Simulation summary

When monoclinic CsI2 (C2/m) ((100) plane strained biaxially by +2%, remaining dimensions unchanged) is calculated with r²SCAN, the ΔE vs. the undeformed cell is 2.350 meV/atom and the direction-averaged in-plane stress σip (positive for tension) is 0.313 GPa. When monoclinic VMoSi3Ge (Cm) ((100) plane strained biaxially by +4.5%, remaining dimensions unchanged) is calculated with PET-MAD-S 1.6 (machine-learned potential), the ΔE vs. the undeformed cell is 63.74 meV/atom and the direction-averaged in-plane stress σip (positive for tension) is 15.71 GPa. When orthorhombic ordered Hg0.25Cd0.75O (Pmmm) (ε_[010] = -1.5%, uniaxial) is calculated with GGA-PBEsol, the ΔE vs. the undeformed cell is 0.984 meV/atom and the applied uniaxial stress (σ > 0 for tension) is -1.632 GPa. We ran GGA-PBEsol on monoclinic In2BiSbSe4 (P2/m) (ε_biax = -1.6% in the (001) plane) and found that its ΔE vs. the undeformed cell is 2.854 meV/atom and its direction-averaged in-plane stress σip (positive for tension) is -1.077 GPa. We ran r²SCAN on CsPbBr3 (I4/mcm) (-0.8% biaxial strain in the (110) plane) and found that its ΔE vs. the undeformed cell is 0.824 meV/atom and its direction-averaged in-plane stress σip (positive for tension) is -0.411 GPa. When tetragonal ZrO2 (zirconium oxide) (P4_2/nmc) (ε_[100] = +1%, uniaxial) is calculated with r²SCAN, the ΔE vs. the undeformed cell is 0.766 meV/atom and the applied uniaxial stress (σ > 0 for tension) is 2.347 GPa. When trigonal BeS (beryllium sulphide) (P-3m1) (ε_biax = -1% in the (0001) plane) is calculated with PBEsol+D3(BJ), the ΔE vs. the undeformed cell is 2.151 meV/atom and the direction-averaged in-plane stress σip (positive for tension) is -2.336 GPa. When monoclinic RbK2TlBr4 (P2/m) ((001) plane strained biaxially by +3.6%, remaining dimensions unchanged) is calculated with r²SCAN, the ΔE vs. the undeformed cell is 9.726 meV/atom and the direction-averaged in-plane stress σip (positive for tension) is 1.061 GPa.